First-principles data

RPBE at r2SCAN's lattice gives B on Ga's site next to interstitial H in zinc-blende GaAs [F-43m] (charge 0, C3v symmetry) a bond length B-H (at the defect, 64-site cell, one k-point) of 1.244 Å.
HSE06 at r2SCAN's lattice predicts that the (B(Be)–H(i)) defect complex in alpha-BeO (charge -2, C1 symmetry) has a bond length B-H (at the defect) of 1.140 Å.